1. Sc2CuAgO4 in P-6m2: r2SCAN meta-GGA computed Eg^dir 2.576 eV
2. GaBN2 in P-4m2: HSE06 hybrid DFT computed Eg^dir 4.891 eV, hole effective mass (harmonic mean over directions) 0.538 m0